{"compound": "Ca2CuZn3", "space_group": "R-3m, no. 166", "method": "PET-MAD-S 1.6 (machine-learned potential)", "ΔHf [eV per atom]": -0.23}
{"compound": "W3Ti", "space_group": "Ama2", "method": "hybrid DFT (HSE06)", "remark": "doubtful: it includes the strain energy of another functional's geometry", "ΔHf [eV per atom]": 0.11}
{"compound": "Mg2ZnPb3Se3Te3", "space_group": "P31m", "method": "hybrid DFT (HSE06)", "ΔHf [eV per atom]": -0.73}
{"compound": "Ti2TaRh", "space_group": "P4/mmm", "method": "hybrid DFT (HSE06)", "ΔHf [eV per atom]": -0.53}
{"compound": "Mg4Sb2O", "space_group": "I4/mmm, no. 139", "method": "MACE-MPA-0 (machine-learned potential)", "ΔHf [eV per atom]": -1.01}
{"compound": "NaBaAgGeSe4", "space_group": "I-4", "method": "optB88-vdW", "remark": "doubtful: it includes the strain energy of another functional's geometry", "ΔHf [eV per atom]": -0.95}
{"compound": "Ba2Ca2SiGeO8", "space_group": "Pm, no. 6", "method": "hybrid DFT (HSE06)", "ΔHf [eV per atom]": -2.81}
{"compound": "SrH2CdO2Cl2", "space_group": "P3m1", "method": "rev-vdW-DF2", "ΔHf [eV per atom]": -1.71}
{"compound": "ilmenite-type calcium metaplumbate", "method": "MACE-MPA-0+D3(BJ) (machine-learned potential)", "ΔHf [eV per atom]": -2.03}
{"compound": "ordered RbBr0.75I0.25", "space_group": "Cmmm, no. 65", "method": "PET-OMAD-S (machine-learned potential)", "ΔHf [eV per atom]": -1.78}
{"compound": "ZrAuAl", "space_group": "F-43m, no. 216", "method": "DFT (LDA)", "ΔHf [eV per atom]": -0.65}
{"compound": "CdHg3SSeTe2", "space_group": "Cm, no. 8", "method": "DFT (r2SCAN)", "ΔHf [eV per atom]": -0.31}
{"compound": "Cs3RbSb2F10", "space_group": "Amm2, no. 38", "method": "DFT (PBEsol)", "ΔHf [eV per atom]": -2.64}
{"compound": "TiRuPdPt", "space_group": "Pmmm", "method": "DFT (PBEsol)", "ΔHf [eV per atom]": -0.58}
{"compound": "ordered ZnS0.2Se0.8", "space_group": "R3m, no. 160", "method": "DFT (r2SCAN)", "ΔHf [eV per atom]": -0.87}
{"compound": "ordered Na0.75Li1.25S", "space_group": "Pm, no. 6", "method": "r2SCAN+D3(BJ)-ATM", "ΔHf [eV per atom]": -1.41}
{"compound": "LiZn2GaPb", "space_group": "I-4m2, no. 119", "method": "vdW-DF-C09", "ΔHf [eV per atom]": 0.15}
{"compound": "Zn7Se2Te5", "space_group": "R3m", "method": "DFT (PBEsol)", "ΔHf [eV per atom]": -0.46}
{"compound": "NiRh3Al8", "space_group": "Pm-3m", "method": "r2SCAN+rVV10", "ΔHf [eV per atom]": -0.62}
{"compound": "ordered SnS0.25Te0.75", "space_group": "R-3m, no. 166", "method": "DFT (r2SCAN)", "ΔHf [eV per atom]": -0.28}
{"compound": "Ti3Mo3PtAl", "space_group": "R3, no. 146", "method": "DFT (LDA)", "ΔHf [eV per atom]": -0.42}
{"compound": "Li2TaNbO6", "space_group": "Amm2, no. 38", "method": "DFT (r2SCAN)", "ΔHf [eV per atom]": -2.69}
{"compound": "Sr2ThLi2Te5", "space_group": "C2/m", "method": "SevenNet-l3i5 (machine-learned potential)", "ΔHf [eV per atom]": -1.36}
{"compound": "LiSnH", "space_group": "P21/m, no. 11", "method": "DFT (PBEsol)", "ΔHf [eV per atom]": -0.17}
{"compound": "BaPtTe", "space_group": "P-6m2", "method": "N12", "ΔHf [eV per atom]": -1.03}
{"compound": "LiNa2CuO2", "space_group": "I4/mmm, no. 139", "method": "DFT (r2SCAN)", "ΔHf [eV per atom]": -1.31}
{"compound": "ZnHfSb", "space_group": "P4/nmm, no. 129", "method": "hybrid DFT (HSE06)", "ΔHf [eV per atom]": -0.39}
{"compound": "GaAl2B2N5", "space_group": "Imm2, no. 44", "method": "PET-OMAD-S (machine-learned potential)", "ΔHf [eV per atom]": -1.02}
{"compound": "AlB2-type ZrB2", "space_group": "P6/mmm", "method": "MACE-MPA-0 (machine-learned potential)", "ΔHf [eV per atom]": -1.00, "measured": "formation enthalpy = -322.59 kJ/mol (298 K)"}
{"compound": "Sr2Ag4AlPbGe2", "space_group": "C2", "method": "hybrid DFT (HSE06)", "ΔHf [eV per atom]": -0.30}
{"compound": "Sc3GaO", "space_group": "Pm-3m, no. 221", "method": "hybrid DFT (HSE06)", "remark": "doubtful: it includes the strain energy of another functional's geometry", "ΔHf [eV per atom]": -1.56}
{"compound": "SnWMoS6", "space_group": "Cm, no. 8", "method": "rVV10", "ΔHf [eV per atom]": -0.59}